Crystal  Symmetry  Case  Theory  Result
orthorhombic W2CuAl5  Cmmm  point defect Cr_W (next to 12 Al), 12.5% Cr doping, +1.6% biaxial strain in the (110) plane  DFT-PBE  lattice parameter a 5.322 Å; b 5.435 Å; cell parameter along the c axis 8.382 Å; average distance from the dopant site to its 12 nearest neighbors 2.806 Å; volume change per atom -0.218 %
hexagonal ordered W0.5Mo0.5S2  P-6m2  point defect Nb_W, substitution level 1/4  r2SCAN+D3(BJ)  lattice parameter a 3.197 Å; cell parameter along the c axis 12.19 Å; average distance from the dopant site to its 6 nearest neighbors 2.436 Å; volume change per atom 0.372 %
orthorhombic W2MoVS8  Pmm2  point defect Bi_W (site 2 of 2), substitution level 1/4  PBE+D3(BJ)  lattice parameter a 3.245 Å; b 11.92 Å; cell parameter along the c axis 5.599 Å; average distance from the dopant site to its 6 nearest neighbors 2.615 Å; volume change per atom 5.721 %
orthorhombic ordered SnS1.5Se0.5  Ima2  -  DFT-PBE  lattice parameter a 7.617 Å; b 10.65 Å; cell parameter along the c axis 7.487 Å
monoclinic TaWGe2Si2  C2/m  -  DFT-PBE  lattice parameter a 8.860 Å; b 3.320 Å; cell parameter along the c axis 6.633 Å; D_calc 10.39 g cm⁻³; average nearest-neighbor distance ⟨d_NN⟩ 2.705 Å; lattice angle β of the conventional cell 112.0 °
TaMoN2  P3m1  P substituting for N (site 2 of 4), 1 in 16  DFT-PBEsol  lattice parameter a 2.906 Å; cell parameter along the c axis 11.53 Å; average distance from the dopant site to its 6 nearest neighbors 2.321 Å; volume change per atom 2.993 %
orthorhombic TiCrSi2  Imm2  -  DFT-PBEsol  lattice parameter a 2.955 Å; b 7.769 Å; cell parameter along the c axis 4.590 Å; D_calc 4.917 g cm⁻³; average nearest-neighbor distance ⟨d_NN⟩ 2.473 Å; smallest interatomic separation 2.453 Å
rhombohedral SnPbSTe  R3m  point defect In_Pb, substitution level 1/7  DFT-PBE  lattice parameter a 4.383 Å; cell parameter along the c axis 21.59 Å; average distance from the dopant site to its 3 nearest neighbors 3.017 Å; volume change per atom -2.437 %
hexagonal Laves phase CaMg2  -  point defect La_Ca, substitution level 1/12  DFT-PBEsol  lattice parameter a 6.197 Å; cell parameter along the c axis 9.963 Å; average distance from the dopant site to its 16 nearest neighbors 3.641 Å; volume change per atom -0.027 %
Hf2Zr2TiN5  R3m  -  DFT-r2SCAN  lattice parameter a 3.183 Å; cell parameter along the c axis 38.96 Å
tetragonal CoSi2 (cobalt disilicide)  I4/mmm  point defect Zn_Si, +1% (001) epitaxial strain, dopant fraction 1/16  DFT-PBEsol  lattice parameter a 3.804 Å; cell parameter along the c axis 5.272 Å; average distance from the dopant site to its 4 nearest neighbors 2.381 Å; volume change per atom 0.646 %
cubic K2TaSbO6  Fm-3m  -  DFT-PBEsol  lattice parameter a 7.951 Å